Crystal	Functional	Remark	Harmonic free energy of adsorption at 10 Pa and 200 °C [eV]	Harmonic free energy of adsorption at 10 Pa and 300 °C [eV]	Harmonic free energy of adsorption at 10 Pa and 400 °C [eV]
Mo(C$_{6}$H$_{6}$)(CO)$_{3}$* on Mo(110)	optB88-vdW//rev-vdW-DF2	the same calculation in rev-vdW-DF2 missed its lab check on binding energies	-3.51	-3.17	-2.84
SiFI3/MoSi2(10-11) (hexagonal phase, Si termination)	r2SCAN+rVV10//rev-vdW-DF2	the same calculation in rev-vdW-DF2 missed its lab check on binding energies	0.66	0.93	1.19
adsorbed Si(CH$_{3}$)$_{3}$(OC(CH$_{3}$)(CHC(CH$_{3}$)(O))) species on the (0001) facet of Ru	optB88-vdW//rev-vdW-DF2	the same calculation in rev-vdW-DF2 missed its lab check on binding energies	-0.95	-0.61	-0.27